Computed values

r2SCAN+rVV10 gives orthorhombic BeSiN2(010) covered by cubic TiRu(100) a closest atomic contact across the interface of 2.21 Å and an interface dipole barrier of 0.331 eV. r2SCAN+rVV10 with HSE06 band edges predicts that a cubic Au(100) contact to cubic Li2AgSb(100) (remark: this method failed a lab check: a barrier's change between two metals on one substrate) has an n-type barrier height of 1.04 eV and a p-type barrier height of -0.375 eV.